Calculated properties

AlTi₆SiC₄ [P6̄m2], -2.25% biaxial strain in the (0001) plane by MACE-MPA-0 (machine-learned potential) → energy relative to the unstrained cell 18.29 meV/atom, mean in-plane stress, positive in tension -10.95 GPa
CdPO₃ [R3], -1.2% uniaxial strain along [0001] by SevenNet-l3i5 (machine-learned potential) → energy relative to the unstrained cell 0.217 meV/atom, uniaxial stress, positive in tension -0.329 GPa
K2SeBr6 [Fm-3m], +1.5% biaxial strain in the (001) plane by DFT (PBEsol) → energy relative to the unstrained cell 0.748 meV/atom, mean in-plane stress, positive in tension 0.268 GPa
Ruddlesden-Popper strontium orthotitanate [I4/mmm], +1.5% biaxial strain in the (100) plane, other dimensions held by PET-MAD-S 1.6+D3(BJ) (machine-learned potential) → energy relative to the unstrained cell 6.034 meV/atom, mean in-plane stress, positive in tension 4.606 GPa